Q: What does DFT-r2SCAN give for tetragonal La₂MgGa (P4/mmm)?
A: The states at the Fermi level per eV per atom of its element (La 5d) is 1.35, the states at the Fermi level per eV per atom of its element (La 4f) is 0.16, the states at the Fermi level per eV per atom of its element (Ga 4s) is 0.046 and the states at the Fermi level per eV per atom of its element (Ga 4p) is 0.84.

Task: estimate the DFT-r2SCAN result for cubic Cu₇Sn (Fm3̄m).
Answer: states at the Fermi level per eV per atom of its element (Cu 3d) 0.073, states at the Fermi level per eV per atom of its element (Sn 5s) 0.050 and states at the Fermi level per eV per atom of its element (Sn 5p) 0.36

Task: estimate the DFT-r2SCAN result for tetragonal NbV₂Ga₄ (I4/mmm).
Answer: states at the Fermi level per eV per atom of its element (Nb 4d) 1.19, states at the Fermi level per eV per atom of its element (V 3d) 0.68, states at the Fermi level per eV per atom of its element (Ga 4s) 0.020 and states at the Fermi level per eV per atom of its element (Ga 4p) 0.070

Task: estimate the DFT-r2SCAN result for monoclinic Ca₃MgCu₃ (P2₁/m).
Answer: states at the Fermi level per eV per atom of its element (Ca 3d) 0.50 and states at the Fermi level per eV per atom of its element (Cu 3d) 0.058

Q: What does DFT-r2SCAN give for CrMnAs (F-43m)?
A: The states at the Fermi level per eV per atom of its element (Cr 3d) is 0.51, the states at the Fermi level per eV per atom of its element (Mn 3d) is 0.41, the states at the Fermi level per eV per atom of its element (As 4s) is 0.020 and the states at the Fermi level per eV per atom of its element (As 4p) is 0.21.

Q: What does DFT-r2SCAN give for tetragonal ThPS (P4/nmm)?
A: The states at the Fermi level per eV per atom of its element (Th 6d) is 0.28, the states at the Fermi level per eV per atom of its element (Th 5f) is 0.30, the states at the Fermi level per eV per atom of its element (P 3p) is 0.25 and the states at the Fermi level per eV per atom of its element (S 3p) is 0.032.

Q: What does DFT-r2SCAN give for tetragonal MnNi₆Al (P4/mmm)?
A: The states at the Fermi level per eV per atom of its element (Mn 3d) is 0.25, the states at the Fermi level per eV per atom of its element (Ni 3d) is 0.48 and the states at the Fermi level per eV per atom of its element (Al 3p) is 0.17.

Task: estimate the DFT-r2SCAN result for hexagonal CuSnP (P6̄m2).
Answer: states at the Fermi level per eV per atom of its element (Cu 3d) 0.10, states at the Fermi level per eV per atom of its element (Sn 5s) 0.053, states at the Fermi level per eV per atom of its element (Sn 5p) 0.16 and states at the Fermi level per eV per atom of its element (P 3p) 0.30

Q: What does DFT-r2SCAN give for rhombohedral HfCu₄ZnAl₂ (R3̄m)?
A: The states at the Fermi level per eV per atom of its element (Hf 5d) is 1.07, the states at the Fermi level per eV per atom of its element (Cu 3d) is 0.12, the states at the Fermi level per eV per atom of its element (Zn 3d) is 0.011 and the states at the Fermi level per eV per atom of its element (Al 3p) is 0.42.

Q: What does DFT-r2SCAN give for hexagonal Sc₄SnC₂Sb (P6̄m2)?
A: The states at the Fermi level per eV per atom of its element (Sc 3d) is 0.60, the states at the Fermi level per eV per atom of its element (Sn 5s) is 0.029, the states at the Fermi level per eV per atom of its element (Sn 5p) is 0.31, the states at the Fermi level per eV per atom of its element (C 2p) is 0.017, the states at the Fermi level per eV per atom of its element (Sb 5s) is 0.012 and the states at the Fermi level per eV per atom of its element (Sb 5p) is 0.27.

Task: estimate the DFT-r2SCAN result for tetragonal Hf₄ZrZn (P4/mmm).
Answer: states at the Fermi level per eV per atom of its element (Hf 5d) 0.92, states at the Fermi level per eV per atom of its element (Zr 4d) 1.65 and states at the Fermi level per eV per atom of its element (Zn 3d) 0.015

Q: What does DFT-r2SCAN give for tetragonal LuU₄O₄S₅ (I4/mmm)?
A: The states at the Fermi level per eV per atom of its element (Lu 5d) is 0.15, the states at the Fermi level per eV per atom of its element (Lu 4f) is 0.00, the states at the Fermi level per eV per atom of its element (U 6d) is 0.056, the states at the Fermi level per eV per atom of its element (U 5f) is 0.93, the states at the Fermi level per eV per atom of its element (O 2p) is 0.027 and the states at the Fermi level per eV per atom of its element (S 3p) is 0.032.

Q: What does DFT-r2SCAN give for hexagonal CoIr₃ (P6̄m2)?
A: The states at the Fermi level per eV per atom of its element (Co 3d) is 0.82 and the states at the Fermi level per eV per atom of its element (Ir 5d) is 0.86.

Q: What does DFT-r2SCAN give for cubic MgRu₂Sn (Fm3̄m)?
A: The states at the Fermi level per eV per atom of its element (Ru 4d) is 1.46, the states at the Fermi level per eV per atom of its element (Sn 5s) is 0.034 and the states at the Fermi level per eV per atom of its element (Sn 5p) is 0.19.

Q: What does DFT-r2SCAN give for monoclinic PdAgZn₂ (P2/m)?
A: The states at the Fermi level per eV per atom of its element (Pd 4d) is 0.22, the states at the Fermi level per eV per atom of its element (Ag 4d) is 0.038 and the states at the Fermi level per eV per atom of its element (Zn 3d) is 0.006.

Q: What does DFT-r2SCAN give for monoclinic BaMgIn₁₁ (C2/m)?
A: The states at the Fermi level per eV per atom of its element (Ba 5d) is 0.40, the states at the Fermi level per eV per atom of its element (In 5s) is 0.12 and the states at the Fermi level per eV per atom of its element (In 5p) is 0.30.

Task: estimate the DFT-r2SCAN result for orthorhombic La₂IrS₅ (Pbam).
Answer: states at the Fermi level per eV per atom of its element (La 5d) 0.050, states at the Fermi level per eV per atom of its element (La 4f) 0.027, states at the Fermi level per eV per atom of its element (Ir 5d) 1.18 and states at the Fermi level per eV per atom of its element (S 3p) 0.37

Q: What does DFT-r2SCAN give for hexagonal ZrNi₃Si₂ (P6/mmm)?
A: The states at the Fermi level per eV per atom of its element (Zr 4d) is 0.63, the states at the Fermi level per eV per atom of its element (Ni 3d) is 0.32 and the states at the Fermi level per eV per atom of its element (Si 3p) is 0.16.

Q: What does DFT-r2SCAN give for trigonal Ba₃InZr₂O₉ (P3̄m1)?
A: The states at the Fermi level per eV per atom of its element (Ba 5d) is 0.033, the states at the Fermi level per eV per atom of its element (In 5s) is 0.001, the states at the Fermi level per eV per atom of its element (In 5p) is 0.009, the states at the Fermi level per eV per atom of its element (Zr 4d) is 0.011 and the states at the Fermi level per eV per atom of its element (O 2p) is 0.77.

Task: estimate the DFT-r2SCAN result for rhombohedral Y₂Ir₇ (R3̄m).
Answer: states at the Fermi level per eV per atom of its element (Y 4d) 0.26 and states at the Fermi level per eV per atom of its element (Ir 5d) 0.87

Q: What does DFT-r2SCAN give for Ag2ZnAl3 (P63/mmc)?
A: The states at the Fermi level per eV per atom of its element (Ag 4d) is 0.067, the states at the Fermi level per eV per atom of its element (Zn 3d) is 0.010 and the states at the Fermi level per eV per atom of its element (Al 3p) is 0.30.

Task: estimate the DFT-r2SCAN result for tetragonal Ti₂FeCo (P4/mmm).
Answer: states at the Fermi level per eV per atom of its element (Ti 3d) 0.40, states at the Fermi level per eV per atom of its element (Fe 3d) 0.36 and states at the Fermi level per eV per atom of its element (Co 3d) 0.18

Q: What does DFT-r2SCAN give for Zr2CoCu (P4/mmm)?
A: The states at the Fermi level per eV per atom of its element (Zr 4d) is 0.92, the states at the Fermi level per eV per atom of its element (Co 3d) is 0.24 and the states at the Fermi level per eV per atom of its element (Cu 3d) is 0.17.

Q: What does DFT-r2SCAN give for monoclinic Nb₃V₅Ir₄B₈ (Pm)?
A: The states at the Fermi level per eV per atom of its element (Nb 4d) is 0.52, the states at the Fermi level per eV per atom of its element (V 3d) is 0.98, the states at the Fermi level per eV per atom of its element (Ir 5d) is 0.65 and the states at the Fermi level per eV per atom of its element (B 2p) is 0.10.